Simulation summary

HSE06 with spin–orbit coupling run on In0.3125Al0.4375Ga0.25As0.1875P0.8125/AlAsP (P content 12.5%) interface, coherently strained to (001)-oriented GaAs finished: CBM of AlAs0.875P0.125 relative to In0.3125Al0.4375Ga0.25As0.1875P0.8125 = -0.150 eV
HSE06 with spin–orbit coupling run on gallium arsenide/InAlP (In content 43.75%) interface, coherently strained to (110)-oriented GaAs finished: CBM of In0.4375Al0.5625P relative to GaAs = 0.161 eV
HSE06 with spin–orbit coupling run on ZnSTe (Te content 56.25%)/Al0.875Ga0.125P0.5625Sb0.4375 interface, coherently strained to (110)-oriented InP (remark: this method failed a lab check: barrier for electrons) finished: CBM of Al0.875Ga0.125P0.5625Sb0.4375 relative to ZnS0.4375Te0.5625 = 0.067 eV
HSE06 with spin–orbit coupling run on GaAs0.25Sb0.75/In0.9375Ga0.0625P0.3125Sb0.6875 on GaSb(001) finished: CBM of In0.9375Ga0.0625P0.3125Sb0.6875 relative to GaAs0.25Sb0.75 = -0.030 eV, calculated band gap of In0.9375Ga0.0625P0.3125Sb0.6875 = 0.255 eV
HSE06 with spin–orbit coupling run on Ge/Si0.71875Ge0.1875Sn0.09375 on Ge(001) finished: CBM of Si0.71875Ge0.1875Sn0.09375 relative to Ge = -0.361 eV, VBM of Ge relative to Si0.71875Ge0.1875Sn0.09375 = 0.373 eV, calculated band gap of Si0.71875Ge0.1875Sn0.09375 = 0.728 eV
HSE06 with spin–orbit coupling run on zinc selenide/ZnSTe (Te content 31.25%) interface, coherently strained to (001)-oriented GaAs (remark: the hole barrier from the first layer into the second missed its lab check) finished: CBM of ZnS0.6875Te0.3125 relative to ZnSe = 0.208 eV
HSE06 with spin–orbit coupling run on InAlP (In content 50%)/InAlAs (In content 31.25%) interface, coherently strained to (001)-oriented In0.5Al0.5P finished: CBM of In0.3125Al0.6875As relative to In0.5Al0.5P = 0.005 eV
HSE06 with spin–orbit coupling run on InAlAs (In content 68.75%)/In0.4375Al0.5625As0.375P0.625 interface, coherently strained to (001)-oriented AlP0.4375Sb0.5625 finished: CBM of In0.4375Al0.5625As0.375P0.625 relative to In0.6875Al0.3125As = 0.495 eV